Computed values

According to DFT (r2SCAN), AcBeSi in No. 194 has a lowest Grüneisen coefficient of Brillouin-zone-centre vibrations with frequencies exceeding 50 cm⁻¹ of 0.67, a Grüneisen constant of the highest-wavenumber vibration at the Brillouin zone centre of 1.49, a pressure derivative of the highest zone-centre vibrational frequency of 9.70 cm⁻¹ per GPa, a highest Γ-point phonon frequency without LO–TO splitting of 487 cm⁻¹, a pressure slope dν/dP of the highest-wavenumber Raman band of 9.68 cm⁻¹ per GPa and a B (hydrostatic compression) of 75 GPa.